According to HISS, SnMoS2Se2 (P1) has an electronic density of states near the Fermi level (within about 0.4 eV) of 0.198 states/eV per atom.

According to r²SCAN+rVV10, the point defect Vac_Y^{0} in Y6VO12 (R-3) (38-atom supercell, elemental reference states) has a defect formation enthalpy ΔHf of 13.64 eV.

According to HSE06, the (110) surface of CaBiO2I (Cmcm) (10.5 Å film) has a calculated smallest valence-to-conduction band gap at the same k-point of 4.093 eV.

According to HSE06, a (100)-oriented surface of ScPdCu (Cmcm) (slab thickness = 4.2 Å) has an E_vac − EF of 4.04 eV.

At the LDA level, the (100) surface of Rh8In (I4/mmm) (8.1 Å film) shows a surface energy per unit area of 2.96 J/m^2.

According to PBEsol, the (001) surface of MgPd2 (Pnma) (8.1 Å film) has an E_vac − EF of 4.09 eV.

At the r²SCAN+rVV10 level, Sn substituting for Si in HfGe2Si3N8 (R-3m) (1 in 6) (remark: doubtful: it includes the strain energy of another functional's geometry) shows a substitution energy of 3.71 eV.

According to PBEsol, a (010)-oriented surface of CoNiTe4 (C2/m) (slab thickness = 3.8 Å) has an E_vac − EF of 4.43 eV.

At the r2SCAN level, a (100) surface slab of CsBi2F7 (thickness: approx. 7 Å, indexing: ordered cell, substitution: H for outermost F) shows an E_vac − E_CBM of 2.73 eV.

At the PET-MAD-S 1.6 (machine-learned potential) level, YPdZn (P-62m) shows a V/N of 19.5 Å3/atom.

According to PBEsol, a (100)-oriented surface of CaPdZn2Ge (Imm2) (slab thickness = 8.3 Å) has a surface energy per unit area of 1.01 J/m^2.

According to r2SCAN, Ta6WCo5 (Immm) (remark: not the ground state) has an electronic density of states near the Fermi level (within about 0.4 eV) of 0.472 states/eV per atom, a spin polarization near the Fermi level of 50.80 % and a largest atomic spin magnetic moment of 1.653 Bohr magnetons.

According to r2SCAN, TiV13Co2 (Cm) (distant pair) has a minimum distance between the two titanium atoms of 4.849 angstrom.

At the PBEsol level, the (111) surface of Fe3Sn (Pm-3m) (4.3 Å film) shows a net spin moment of 1.84 μ_B/atom.

According to r2SCAN, the point defect Nb_Zr (next to 12 Zr) in MgZr3 (P4/mmm) (on 1 of 27 sublattice sites) has a cell parameter a of 3.147 angstrom, a lattice parameter c of 9.279 angstrom, a mean distance between the dopant and its 12 nearest neighbours of 3.123 angstrom and a lattice volume change on a per-atom basis of -0.605 %.

According to r2SCAN, the (100) surface of CaRhGa3 (I4mm) (6.3 Å film) has an E_vac − EF of 3.88 eV.

At the r²SCAN+SOC level, Hf3Zr2CN4 (I4mm) shows an electronic density of states near the Fermi level (within about 0.4 eV) of 0.262 states/eV per atom.

At the rSCAN level, FeCo3N4 (P-43m) shows an electronic density of states near the Fermi level (within about 0.4 eV) of 0.661 states/eV per atom.

According to r2SCAN, Mg4Pd5Bi (P4/mmm) has an electronic density of states near the Fermi level (within about 0.2 eV) of 0.357 states/eV per atom.

At the HSE06 level, the point defect Ag_Au in LaAu2Ge2 (I4/mmm) (on 1 of 10 sublattice sites) shows an electronic density of states near the Fermi level (within about 0.4 eV) of 0.223 states/eV per atom.

According to PBEsol, F substituting for O in Sr3MgO (Pm-3m) (1 in 8) has a substitution energy of -0.08 eV.

According to HSE06, BaMnWO6 (P312) has a largest atomic spin magnetic moment of 2.765 Bohr magnetons.

At the PET-OMat-S (machine-learned potential) level, Pd substituting for Pt (next to 12 Pt) in Pt7Cu (Fm-3m) (1 in 28) shows a substitution energy of -0.02 eV.

At the LDA level, a (010)-oriented surface of Bi2InS4Cl (C2/m) (slab thickness = 7.8 Å) (remark: doubtful: it includes the strain energy of another functional's geometry) shows a surface energy per unit area of 0.58 J/m^2.